First-principles data

## rhombohedral AlAsBi4In4 in No. 160, using the In4AlAsSb4 cell parameters
r²SCANh+SOC results
calculated minimum vertical band gap: 0.277 eV

## hexagonal Al3AuCuNiY3 in No. 174
PET-OMat-S (machine-learned potential) results
compression modulus: 85 GPa

## cubic intermetallic Ag3Pd in No. 221
vdW-DF3-opt1 results
formation energy: -0.06 eV/atom

## tetragonal SSe2TeZn4 in No. 121
LDA results
m_e*: 0.10 m_e

## Pd2AgSn in Fm-3m
MACE-MPA-0 (machine-learned potential) results
volume: 17.3 Å³ per atom

## Ag2ZnCd in I-4m2
r²SCAN results
average DOS within approximately ±0.2 eV of the Fermi level: 0.234 states/eV per atom
mean carrier speed at the Fermi energy: 13.14 10⁵ m/s
ħω_p (directional average): 8.426 eV
in-plane Drude plasma frequency: 8.985 eV
Drude plasma energy ħω_p along the c axis: 7.178 eV
direction-averaged ρλ: 10.09 10⁻¹⁶ Ω m²

## monoclinic Mn4SSe3 in No. 8
r²SCAN results
remark: not the ground state
largest on-site spin moment: 4.542 μ_B

## monoclinic Li2ZnThTe4 (lithium zinc thorium telluride) in No. 10
r²SCAN results
lowest optical phonon frequency at Γ (imaginary shown as negative): -60.17 1/cm